Simulation summary

## MoO3 (space group Pna21), (110) surface, ending in 2 O over Mo2O3
r²SCAN results
unoccupied surface-state depth (Ec − Ess): 0.40 eV
azimuthally averaged tensile surface stress: 1.0 N/m

## Sr3P14 (strontium phosphide) (space group P2_1/c), germanium-on-phosphorus substitution (Ge_P), on the 4e position, fractional coordinates 0.38, 0.71, 0.73
r2SCAN with HSE06 band edges results
transition level (-/+) above Ev: 0.85 eV
transition level (-/+) below Ec: 1.69 eV